* Au<sub>4</sub>Ti(101) surface (I4/m, tetragonal), film thickness 6.7 Å: DFT (r2SCAN) N(E) within ~0.2 eV of E<sub>F</sub> 0.667 states/eV per atom
* CaSe<sub>3</sub>Sn<sub>2</sub> (C2/m, monoclinic): PBEsol+SOC directional harmonic mean hole mass ⟨1/m<sub>h</sub>*⟩⁻¹ 0.129 mₑ
* BaIrNiZn(11-20) surface (R3m, rhombohedral), film thickness 8.5 Å: DFT-PBEsol theoretical VBM–CBM gap 0.00 eV
* AgLaO(100) surface (P4/nmm, tetragonal), film thickness 12.0 Å: MS0 (remark: doubtful: it includes the strain energy of another functional's geometry) surface energy γ 0.59 J/m^2